Simulation summary

According to transition-state theory on rev-vdW-DF2//r²SCAN+rVV10, the reaction O-H* + Ru(PhEt)(Et-chd) → O-Ru(Et-chd)(PhEt·H)* (Ru(PhEt)(Et-chd) = (1-ethyl-1,4-cyclohexadiene)(ethylbenzene)ruthenium) on methylated amorphous SiO2 as a model for SiOCH, with 2.8 Si–CH3 nm⁻² and 1.4 OH nm⁻² (1.45 nm² slab cell, gas phase at 10 Pa) (remark: this method missed its lab check on sticking probabilities; a lower path may exist; one patch of a glass that a learned potential made; the product can fall back, so it assumes a further step that takes 1 s; the slab may have a lower form; with estimated vibrations) has a log10 of the net rate per site in s⁻¹, ignoring competing reactions (150 °C) of -14.9, a log10 of the net rate per site in s⁻¹, ignoring competing reactions (250 °C) of -15.2, a log10 of the net rate per site in s⁻¹, ignoring competing reactions (350 °C) of -15.3 and a log10 of the net rate per site in s⁻¹, ignoring competing reactions (450 °C) of -15.4.